1. Cs4KHg3F12 [Im-3m]: DFT-r2SCAN density of states at the Fermi level 0.30 per eV per atom
2. Y6PtS5 [C2/m]: DFT-r2SCAN density of states at the Fermi level 0.27 per eV per atom
3. La2PtSn3 [Pmm2]: DFT-r2SCAN density of states at the Fermi level 0.45 per eV per atom
4. Nb3Al3N [Fd-3m]: DFT-r2SCAN density of states at the Fermi level 0.45 per eV per atom
5. BaSr₁₉ [P4/mmm, no. 123]: DFT-r2SCAN density of states at the Fermi level 0.73 per eV per atom
6. Ca₂PdPt₃Ge₄ [P-4m2, no. 115]: DFT-r2SCAN density of states at the Fermi level 0.43 per eV per atom
7. Mg2Zn15Ga2 [R-3m]: DFT-r2SCAN density of states at the Fermi level 0.25 per eV per atom
8. Pd₄Zn₃ [R-3, no. 148]: DFT-r2SCAN density of states at the Fermi level 0.39 per eV per atom
9. SrAg₂VS₄ [I222, no. 23]: DFT-r2SCAN density of states at the Fermi level 0.31 per eV per atom
10. Pd₂Ag₅Ga [Pbam, no. 55]: DFT-r2SCAN density of states at the Fermi level 0.30 per eV per atom
11. HfTi₃N₄ [Pm-3m, no. 221]: DFT-r2SCAN density of states at the Fermi level 0.41 per eV per atom
12. Mg₂AuZn [P4/mmm, no. 123]: DFT-r2SCAN density of states at the Fermi level 0.29 per eV per atom
13. Rh2Cu [P-3m1]: DFT-r2SCAN density of states at the Fermi level 1.00 per eV per atom
14. SrMg₂Zn₂Ga₂ [R-3m, no. 166]: DFT-r2SCAN density of states at the Fermi level 0.24 per eV per atom
15. Hf2Cr3Ir [P63/mmc]: DFT-r2SCAN density of states at the Fermi level 0.70 per eV per atom
16. Sr₂CaGa₄ [Immm, no. 71]: DFT-r2SCAN density of states at the Fermi level 0.55 per eV per atom
17. NbW₇ [P4/mmm, no. 123]: DFT-r2SCAN density of states at the Fermi level 0.32 per eV per atom
18. YPt₇Si₂ [I4/mmm, no. 139]: DFT-r2SCAN density of states at the Fermi level 0.27 per eV per atom
19. LaCu₂Zn [Pnma, no. 62]: DFT-r2SCAN density of states at the Fermi level 0.48 per eV per atom
20. quadruple perovskite SmCu₃Mn₄O₁₂ [Im-3, no. 204]: r²SCAN+U density of states at the Fermi level 0.14 per eV per atom
21. LaIrSb [I4₁md, no. 109]: r²SCAN+rVV10 density of states at the Fermi level 0.45 per eV per atom
22. AgTi₄S₈ [C2/m, no. 12]: DFT-r2SCAN density of states at the Fermi level 0.43 per eV per atom
23. YCu₅Ga₂ [Immm, no. 71]: DFT-r2SCAN density of states at the Fermi level 0.38 per eV per atom
24. Y₃IrAu₂In₃ [P-62m, no. 189]: DFT-r2SCAN density of states at the Fermi level 0.60 per eV per atom